r2SCAN+rVV10 predicts that BiCs3S3 (space group P2_13) has a net moment of 0.0 μB/atom. r2SCAN meta-GGA gives F8MoNb (space group Cmmm) a net moment of 0.0 μB/atom. r2SCAN meta-GGA predicts that Hg4O4S (space group C222) has a net moment of 0.0 μB/atom. r2SCAN meta-GGA gives B9Ta2 (space group P31m) a net moment of 0.0 μB/atom. r2SCAN+rVV10 predicts that CLi7Pr2 (space group P4/nmm) (remark: 4f moments left out) has a net moment of 0.0 μB/atom. r2SCAN meta-GGA predicts that Li5InO4 (space group C2) has a net moment of 0.0 μB/atom. r2SCAN meta-GGA gives O4RbRh2 (space group P2/m) (remark: the magnetic order is undecided) a net moment of 0.0 μB/atom. r2SCAN+rVV10 gives Ni3O6Rb (space group C2/m) (remark: the magnetic order is undecided) a net moment of 0.0 μB/atom. r2SCAN meta-GGA predicts that Au2BeGa2 (space group P3m1) has a net moment of 0.0 μB/atom. r2SCAN meta-GGA predicts that CuLiO4Sb (space group Imma) (remark: the magnetic order is undecided) has a net moment of 0.1 μB/atom. r2SCAN+rVV10 predicts that ITl (space group P6_3/mmc) has a net moment of 0.0 μB/atom. r2SCAN meta-GGA predicts that KNa2O4V (space group Ama2) has a net moment of 0.0 μB/atom. r2SCAN meta-GGA predicts that Br9Rb3Sb2 (space group P-3m1) has a net moment of 0.0 μB/atom. r2SCAN meta-GGA gives CsFe2P2 (space group I4/mmm) a net moment of 0.0 μB/atom. r2SCAN meta-GGA predicts that AgAuZr6 (space group Pm-3) has a net moment of 0.0 μB/atom. r2SCAN+rVV10 gives Ba2O6PbTe (space group R-3) a net moment of 0.0 μB/atom.